Compound & Symmetry & Functional & Mass density [g/cc] & Energy above the lowest-energy combination of other phases [meV per atom] & Energy of cohesion [eV/atom] & Total DOS at the Fermi energy [per eV per atom] \\
\hline
OsSe6 & C2/m & r²SCAN+rVV10 & 6.99 & 133 & 3.53 & 0.28 \\
Bi2IrSe5 & C2/m & r²SCAN+rVV10 & 8.05 & 149 & 3.56 & 0.37 \\